{"formula": "TS for the homogeneous vapor-phase exchange of ligands that converts MoH(O)2Cl and SiH4 into MoH2(O)2 and SiH3Cl", "case": "reaction path with spin multiplicity 1", "xc": "ωB97X-D3(BJ)", "imaginary frequency ν‡ (absolute value) [cm⁻¹]": 285, "molybdenum–silicon interatomic distance for the additional bond joining the reactants [angstrom]": 3.04, "MBO of the extra Mo–Si bond between the two reactants": 0.25, "net Hirshfeld charge on the first reactant moiety [e]": -0.04}
{"formula": "zinc-blende InP", "sg": "F-43m", "case": "Cd on In's site next to N on P's site, charge -1, atom: In with 1 N at 2.21 Å and 3 P at 2.59 to 2.60 Å, 2.2 Å from the defect", "xc": "PBEsol ΔSCF on r2SCAN geometries", "remark": "such values missed their lab check, which had only other elements; one k-point can split like atoms by about 0.3 eV", "ΔEB(In 3d) relative to the perfect crystal [eV]": -0.19}
{"formula": "O vacancy near the interface between amorphous Al2O3 and monolayer MoS2, Al2O3 on top", "case": "6.2 Å into the amorphous Al2O3 from interface 1, total charge +1, reaction: H in the O vacancy → the vacancy + H on a nearby anion", "xc": "r2SCAN+rVV10 + transition-state theory with a kT/h prefactor", "remark": "one path at one site in one model; not checked against measurements", "log₁₀ of the forward reaction rate (s⁻¹) including zero-point energy at 125 °C": -25.2, "log₁₀ of the forward reaction rate (s⁻¹) including zero-point energy at 400 °C": -9.4, "common logarithm of the zero-point-corrected back-reaction rate in s⁻¹ at 125 °C": 5.3, "common logarithm of the zero-point-corrected back-reaction rate in s⁻¹ at 400 °C": 8.6}
{"formula": "AlSb (aluminium antimonide)", "sg": "#216", "case": "primary knock-on aluminum atom, E_PKA = 20.6 eV, one run, T = 0 K, 144 atoms, CN = 4 (Sb), initial velocity along [-1 0.15 0.55], 46° off the PKA→bonded neighbor vector, impact parameter b = 1.2 Å to Sb 5.0 Å ahead", "xc": "r2SCAN molecular dynamics", "E_kin of the PKA at 404.51 fs [eV]": 0.68, "E_kin of the PKA at 607.51 fs [eV]": 0.01, "E_kin of the PKA at 911.2 fs [eV]": 0.03, "E_kin of the PKA at 1369.18 fs [eV]": 0.10}
{"formula": "clean (110) surface of GaAs", "case": "reaction PH3(g) → PH2* + H* (dissociative adsorption; PH2 goes to the Ga atom and H to the Bi atom) at two bonded surface atoms (bare Ga and bare Bi), 1.35 nm² simulation cell", "xc": "ωB97M-V//r2SCAN+rVV10", "remark": "r2SCAN+rVV10 missed its lab check on barriers; a higher saddle may lie on the way", "activation barrier from the adsorbed state [eV]": 1.90, "transition state energy with respect to the isolated reactants [eV]": 1.13, "Ea,rev [eV]": 0.99}
{"formula": "capture of a free electron by vapor-phase Te(CF3)2 with dissociation to Te(CF3)⁻ + CF3", "xc": "CCSD(T)//ωB97X-D3(BJ)", "remark": "not checked against measurements", "reaction threshold energy from thermochemistry at 0 K [eV]": -0.49}
{"formula": "Mo(111) with one Mo atom 5.2 Å below the surface replaced by Sb", "xc": "RPBE on rescaled rev-vdW-DF2 geometries", "remark": "the same calculation in rev-vdW-DF2 missed its lab check on pure metals", "E_subst for Sb replacing Mo, with μ(Sb) = E(SbH3, gas) − (3/2)E(H2, gas) and μ(Mo) = E(solid Mo) per atom [eV]": 0.18}
{"formula": "one Se atom on a free-standing trigonal-prismatic (1H) WS2 monolayer with one missing S in each face at the closest possible spacing", "case": "atom at the site where it lands", "xc": "HSE06-D3(BJ) on r2SCAN+rVV10 geometries", "calculated band gap at Γ for a periodic sheet of 79 atoms [eV]": 1.93}